Q: What does r2SCAN+rVV10 give for LiMgPtAuSb₂ [Pmm2]?
A: The density is 8.90 g/cm3, the energy above the lowest-energy combination of other phases is 19 meV per atom, the cohesive energy (E_coh) is 3.76 eV/atom and the density of states at the Fermi level is 0.34 per eV per atom.

Q: What does DFT-PBEsol give for Re5RuB2 [Amm2]?
A: The density is 18.07 g/cm3 and the density of states at the Fermi level is 0.58 per eV per atom.

Task: estimate the optB86b-vdW result for Pd2Hg [P-3m1].
Answer: density 13.66 g/cm3, energy above the lowest-energy combination of other phases 132 meV per atom and density of states at the Fermi level 0.49 per eV per atom

Task: estimate the DFT-r2SCAN result for Ag5Te4 [Pmm2].
Answer: density 7.33 g/cm3, energy above the lowest-energy combination of other phases 69 meV per atom, cohesive energy (E_coh) 2.62 eV/atom and density of states at the Fermi level 0.54 per eV per atom

Task: estimate the DFT-PBEsol result for V₂CH₂ [P3̄m1].
Answer: density 5.37 g/cm3 and density of states at the Fermi level 0.53 per eV per atom

Q: What does DFT-r2SCAN give for Fe₃Co₂NiSi₂ [R3m]?
A: The density is 7.51 g/cm3, the energy above the lowest-energy combination of other phases is 25 meV per atom, the cohesive energy (E_coh) is 5.03 eV/atom and the density of states at the Fermi level is 0.55 per eV per atom.

Task: estimate the r2SCAN+rVV10 result for AlTeF [Pbca].
Answer: density 4.02 g/cm3, energy above the lowest-energy combination of other phases 217 meV per atom and cohesive energy (E_coh) 4.19 eV/atom

Q: What does r2SCAN+rVV10 give for BeSiS₃ [C222₁]?
A: The density is 2.47 g/cm3, the energy above the lowest-energy combination of other phases is 38 meV per atom and the cohesive energy (E_coh) is 4.50 eV/atom.